Computed values

At the DFT-HSE06 level, the Mg_Hf–Ti_Hf complex in polar orthorhombic HfO2 [Pca21] (charge -1, spin 1/2, about C1 symmetry, nucleus: O with 3 Hf at 2.03 to 2.22 Å, 2.58 Å from the atom with the most spin) (remark: this charge is never the stable one; the electron may be partly the host's own) shows a net p-electron spin within the atom's projector augmented-wave sphere of 0.063 electrons.